First-principles data

* La₅GeSe₄ (space group I4/m), neutral missing lanthanum atom (next to 1 Ge and 5 Se), 30-atom supercell, referenced to the pure elements: rev-vdW-DF2 (remark: doubtful: it includes the strain energy of another functional's geometry) formation energy 2.8 eV
* K2CdSiTe4 (space group I-42m): PBEsol bulk elastic modulus 20 GPa
* SrRbCl₂Br (space group P4/mbm), (100) face, 7.6 Å thin film: GW (G₀W₀@r2SCAN) (remark: doubtful) calculated bandgap energy 8.0 eV
* Al₄Pt₂Ru (space group R3̄m), cobalt on the platinum site, 1-in-8 replacement: r2SCAN+rVV10 (remark: doubtful) substitution energy E_sub 2.2 eV
* Pt₃HfSe₅Te₃ (space group P3m1), neutral missing platinum atom (site 3 of 3), simulation box of 36 atoms: r2SCAN density of states within about 0.4 eV of the Fermi energy 0.325 states/eV per atom
* ordered ZnS₀.₆₂₅Se₀.₃₇₅ (space group Pmm2), aluminum on the zinc site (site 4 of 5), 1-in-16 replacement: HSE06 calculated largest energy gap near the Fermi level 2.316 eV, calculated E_gap (HOMO-LUMO) 0.000 eV
* VWGe4 (space group P4/mmm), (101) surface, 9.1 Å film: r2SCAN mean nearest-neighbour (NN) spacing 2.618 Å, extent of the slab's atomic coordinates along the surface normal 8.165 Å, minimum nearest-neighbour distance 2.565 Å
* MgGaNO (space group Pca21), (100) surface, 14.0 Å film: LDA (remark: doubtful: it includes the strain energy of another functional's geometry) E_surf 1.7 J m-2
* AuPd₄ (space group Immm): HISS density of states within about 0.4 eV of the Fermi energy 0.978 states/eV per atom
* AlOCl, neutral missing oxygen atom in a sheet, 24-atom supercell, referenced to the pure elements: r2SCAN formation energy 7.0 eV
* Sn₄CoSc (space group Fmmm): TPSS density of states within about 0.4 eV of the Fermi energy 0.540 states/eV per atom
* Rh₂PdSe₄ (space group Fd3̄m): SevenNet-l3i5 (machine-learned potential) bulk elastic modulus 83 GPa
* Zn₂Au₃Ti (space group P4/mmm), (110) face, 8.6 Å thin film: PET-OMat-S (machine-learned potential) E_surf 1.0 J m-2
* h-InYO₃, strontium on the yttrium site (site 2 of 2), 1-in-6 replacement: PBEsol net spin magnetization integrated over the cell 1 μB, maximum local spin moment 0.085 μB
* Sn2S2SeTe (space group Pm), sheet, 1 layer: PBEsol+D3(BJ) density of states within about 0.2 eV of the Fermi energy 0.163 states/eV per atom
* Mg₂Li₄SiGe (space group Cmm2): HSE06 calculated largest energy gap near the Fermi level 0.352 eV, calculated E_gap (HOMO-LUMO) 0.352 eV
* In₂Y₆O (space group Fm3̄m), lead on the indium site, 1-in-8 replacement: HSE03 density of states within about 0.4 eV of the Fermi energy 0.845 states/eV per atom
* Ga₂MgTe₄ (space group I4̄2m): optB86b-vdW CBM effective mass 0.10 m_0
* CsPbTlBr6 (space group P312), (11-20) surface, 11.3 Å film: PBEsol+D3(BJ) (remark: doubtful: it includes the strain energy of another functional's geometry) E_surf 0.2 J m-2
* InIrMg₂O₆ (space group R3): optB88-vdW (remark: not the ground state) maximum local spin moment 1.073 μB
* TiZr₂S₆ (space group P3̄m1), nitrogen on the sulfur site (site 2 of 3), 1-in-24 replacement: DD-PBE0 (remark: doubtful) net spin magnetization integrated over the cell 0.500 μB, maximum local spin moment 0.138 μB
* MoW₃GeSi₇ (space group Imm2), neutral germanium-on-silicon antisite (site 2 of 5), simulation box of 36 atoms: r2SCAN+SOC density of states within about 0.4 eV of the Fermi energy 0.113 states/eV per atom
* Hg3HfS2Cl6 (space group P21/c), Te substituting for Cl (site 2 of 3), 1 in 24: PBEsol unit-cell parameter a 6.875 Å, b-axis lattice constant 7.541 Å, c-axis lattice parameter 12.90 Å, volume change per atom 0.866 %
* Mn₂BaGe₂ (space group I4/mmm), (101) face, 3.8 Å thin film: HISS (remark: doubtful: it includes the strain energy of another functional's geometry) E_surf 0.8 J m-2
* PtNb₂ (space group P4/nmm): LDA calculated bandgap energy 0.0 eV; vs experiment: PtNb2 (P42/mnm): band gap 0 eV (a metal, no gap)
* BaSrZnAl (space group R3m): r2SCAN density of states within about 0.2 eV of the Fermi energy 1.032 states/eV per atom, average Fermi velocity 2.510 10⁵ m/s
* NbBi₂NaO₆ (space group P2₁/c), (010) face, 6.0 Å thin film: r2SCAN ionisation energy 6.2 eV
* AuPtTi₆ (space group Pm3̄), zinc on the gold site, 1-in-4 replacement: PBEsol density of states within about 0.4 eV of the Fermi energy 1.156 states/eV per atom
* AlCuPtIr (space group F4̄3m): HSE03 (remark: doubtful) density of states within about 0.4 eV of the Fermi energy 0.263 states/eV per atom
* AuSrSbTe₃ (space group P2₁/m), (010) face, 8.8 Å thin film: HSE06 calculated bandgap energy 1.4 eV
* rock-salt KBr (space group Fm3̄m), sodium on the potassium site, 1-in-16 replacement: PET-OMAD-S (machine-learned potential) substitution energy E_sub 0.5 eV
* Rh₆LaSe₈ (space group R3̄), neutral selenium-on-rhodium antisite, simulation box of 30 atoms: r2SCAN-L density of states within about 0.4 eV of the Fermi energy 0.453 states/eV per atom